When Nb2VC3 (P-3m1) is calculated with PET-OMAD-S (machine-learned potential), the volume per atom is 10 Å³/atom.
When Y2SiMoO8 (I-4, tetragonal) ((001) in-plane biaxial strain of +1.2%) is calculated with DFT (PBEsol), the volume per atom is 12 Å³/atom.